Computed values

According to r²SCAN+rVV10, the europium magnesium antimonide EuMg2Sb2 (space group P-3m1) has a Eu-projected ⟨ωph⟩ of 79 1/cm, a Mg-projected ⟨ωph⟩ of 216 1/cm and a Sb-projected ⟨ωph⟩ of 107 1/cm. At the r²SCAN+rVV10 level, NbSe2Br2 (space group C2/m) shows a Nb-projected ⟨ωph⟩ of 218 1/cm, a Se-projected ⟨ωph⟩ of 165 1/cm and a Br-projected ⟨ωph⟩ of 125 1/cm. According to r2SCAN, chalcopyrite MgGeP2 has a Mg-projected ⟨ωph⟩ of 248 1/cm, a Ge-projected ⟨ωph⟩ of 192 1/cm and a P-projected ⟨ωph⟩ of 288 1/cm. According to r2SCAN, Sr4N2Se (space group Cmcm) has a Sr-projected ⟨ωph⟩ of 123 1/cm, a N-projected ⟨ωph⟩ of 292 1/cm and a Se-projected ⟨ωph⟩ of 119 1/cm. At the r2SCAN level, the barium iridium oxide Ba3Ir2O9 (space group R-3c) shows a Ba-projected ⟨ωph⟩ of 92 1/cm, an Ir-projected ⟨ωph⟩ of 192 1/cm and an O-projected ⟨ωph⟩ of 409 1/cm. At the r2SCAN level, ZrSnTe (space group P4/nmm) shows an average phonon frequency of 134 1/cm, a TD derived from the average phonon frequency of 256 K, a width of the widest forbidden frequency range between phonon bands of 0 1/cm, a zero-point energy (ZPE) of 24.8 meV per atom and a specific heat at constant volume at 298 K of 0.214 J/g·K. According to r2SCAN, the yttrium niobium oxide Y3NbO7 (space group C222_1) has an Y-projected ⟨ωph⟩ of 182 1/cm, a Nb-projected ⟨ωph⟩ of 249 1/cm and an O-projected ⟨ωph⟩ of 413 1/cm. According to r2SCAN, Be2Si2AsP3 (space group C2) has a Be-projected ⟨ωph⟩ of 505 1/cm, a Si-projected ⟨ωph⟩ of 365 1/cm, an As-projected ⟨ωph⟩ of 192 1/cm and a P-projected ⟨ωph⟩ of 320 1/cm.